First-principles data

Rh(PF3)4* dissociation into Rh(PF3)3* and PF3* on Rh(111) was studied in RPBE//rev-vdW-DF2 (remark: this method puts whole depositions too far uphill; a bond is so stretched that an adsorbate may be little more than its pieces), where its reaction energy (each species adsorbed separately) equals -2.00 eV. the decomposition of surface-bound SiH2 to surface-bound SiH and hydrogen adatom on Mo(111) was studied in RPBE//rev-vdW-DF2 (remark: not checked against measurements), where its reaction energy (each species adsorbed separately) equals -0.33 eV. Within rev-vdW-DF2, the reaction CH3CHC(O)CHC* + O* → CH2CHC(O)CHC* + OH* on Ru(0001) (remark: not checked against measurements) is found to have a reaction energy (each species adsorbed separately) of 0.30 eV. Within optB88-vdW//r2SCAN+rVV10, the reaction O-[C3H9Si]* + HfCp(OMe)3 → O-Hf(C5H5)(OMe)2* + [C3H9Si]OMe (HfCp(OMe)3 = (cyclopentadienyl)trimethoxohafnium) at a full inhibitor layer of (dimethylamino)trimethylsilane (bound by SiMe3(NMe2) + H* → SiC3H9* + C2H7N; 2.8 per nm²), less one molecule per cell, on a-SiO2 slab with 4.1 surface OH per nm² (in-plane cell area 1.45 nm²) (remark: not checked against measurements; one patch of a glass that a learned potential made; the slab has a lower form) is found to have a reaction energy (from the separated reactants to the adsorbed products) of -0.22 eV.